r2SCAN on HSE06 geometries predicts that N on O's site in monoclinic HfO2 (space group P21/c) (charge 0, spin 1/2, on the O site with 3 Hf at a mean 2.08 Å, about C1 symmetry, nucleus: Hf with 6 O at 2.05 to 2.27 Å and 1 N at 2.11 Å, 2.11 Å from the atom with the most spin) (remark: this charge is never the stable one; the isotropic part lacks core polarization) has an isotropic ¹⁷⁷Hf hyperfine coupling a of -25.5 MHz and an axial ¹⁷⁷Hf hyperfine coupling b (A∥ = a + 2b) of 1.58 MHz.